Computed values

According to r2SCAN, YB₂C₂(101) surface [P4/mbm] has a surface energy of 1.91 J/m².
According to r2SCAN, the (110) surface of Re2Al [I4/mmm] has a surface energy of 2.83 J/m².
At the r2SCAN level, WNiOs(010) surface [Ama2] (NSP calculation) shows a surface energy of 2.94 J/m².
At the r2SCAN level, Na₂CuAs(110) surface [Cmcm] shows a surface energy of 0.49 J/m².
According to r2SCAN, L12 Mg₃In(221) surface has a surface energy of 0.68 J/m².
At the r2SCAN+rVV10 level, SrBiO₂Cl(010) surface [Cmcm] shows a surface energy of 0.48 J/m².
At the r2SCAN level, Zr₂Cd(110) surface [I4/mmm] shows a surface energy of 1.64 J/m².
At the r2SCAN level, B33 HfNi(010) surface [Cmcm] (NSP calculation) shows a surface energy of 1.81 J/m².
At the r2SCAN+rVV10 level, PdO₂(0001) surface [P3̄m1] shows a surface energy of 0.24 J/m².
According to PBE, the (210) surface of rock-salt SnSe [Fm-3m] has a surface energy of 0.17 J/m².
At the r2SCAN level, ZrPd₃Cd₂(0001) surface [P3̄m1] shows a surface energy of 1.07 J/m².
At the r2SCAN level, LuNbOs₂(111) surface [Fm3̄m] shows a surface energy of 2.78 J/m².
According to r2SCAN, MgPd₂Al₂(101̄1) surface [P3̄m1] has a surface energy of 1.35 J/m².
According to r2SCAN, W₃Tc(111) surface [Fm3̄m] has a surface energy of 3.40 J/m².
At the r2SCAN level, NbNiB(150) surface [Cmcm] (NSP calculation) shows a surface energy of 2.93 J/m².
According to r2SCAN, LiNdTeS(0001) surface [R3̄m] has a surface energy of 0.25 J/m².